DFT results

formula & space group & method & result \\
\hline
Ga3VO7 & No. 160 & r2SCAN & ρ 4.73 g cm⁻³; decomposition energy (negative if stable) 22 meV/atom; E_coh 5.21 eV atom⁻¹ \\
BaTiP2 & No. 62 & r2SCAN & ρ 4.26 g cm⁻³; decomposition energy (negative if stable) 67 meV/atom; E_coh 4.59 eV atom⁻¹; D(EF) 0.03 per eV per atom \\
AlTiS3 & No. 164 & r2SCAN+rVV10 & ρ 2.85 g cm⁻³; decomposition energy (negative if stable) 99 meV/atom; E_coh 4.94 eV atom⁻¹; D(EF) 0.25 per eV per atom \\
SrTiF6 & P2/c & r2SCAN & ρ 3.70 g cm⁻³; decomposition energy (negative if stable) -72 meV/atom; E_coh 5.39 eV atom⁻¹ \\
Co2HfSnO6 & No. 146 & r2SCAN+U+rVV10 & ρ 7.43 g cm⁻³; decomposition energy (negative if stable) 71 meV/atom \\
Zn3InBi3 & No. 2 & r2SCAN+rVV10 & ρ 8.74 g cm⁻³; decomposition energy (negative if stable) 31 meV/atom; E_coh 2.17 eV atom⁻¹; D(EF) 0.21 per eV per atom \\
Ga7C & P21/c & r2SCAN & ρ 5.51 g cm⁻³; decomposition energy (negative if stable) 56 meV/atom; E_coh 3.38 eV atom⁻¹; D(EF) 0.25 per eV per atom \\
SrTa2H7 & No. 227 & r2SCAN & ρ 8.23 g cm⁻³; E_coh 3.76 eV atom⁻¹; D(EF) 0.135 per eV per atom \\
NiTi2NbN5 & No. 8 & r2SCAN & ρ 5.51 g cm⁻³; decomposition energy (negative if stable) 107 meV/atom; E_coh 6.03 eV atom⁻¹ \\
BaAuInO4 & No. 15 & r2SCAN & ρ 7.57 g cm⁻³; decomposition energy (negative if stable) 86 meV/atom; E_coh 4.35 eV atom⁻¹ \\
LiVCo2 & No. 225 & PBEsol & ρ 6.95 g cm⁻³; decomposition energy (negative if stable) 139 meV/atom; D(EF) 0.25 per eV per atom \\
Al2Si & Imma & r2SCAN & ρ 2.60 g cm⁻³; decomposition energy (negative if stable) 54 meV/atom; E_coh 3.90 eV atom⁻¹; D(EF) 0.26 per eV per atom \\
Mn3GaC & No. 221 & r2SCAN & ρ 6.50 g cm⁻³; decomposition energy (negative if stable) -5 meV/atom; E_coh 4.19 eV atom⁻¹; D(EF) 0.46 per eV per atom \\
Fe3Al8 & No. 15 & r2SCAN & ρ 4.27 g cm⁻³; decomposition energy (negative if stable) 10 meV/atom; E_coh 4.11 eV atom⁻¹; D(EF) 0.25 per eV per atom \\
Zr2As2Te & No. 11 & r2SCAN+rVV10 & ρ 6.65 g cm⁻³; decomposition energy (negative if stable) 44 meV/atom; E_coh 5.24 eV atom⁻¹; D(EF) 0.29 per eV per atom \\
La3NiO4 & No. 123 & r2SCAN & ρ 5.63 g cm⁻³; E_coh 6.26 eV atom⁻¹ \\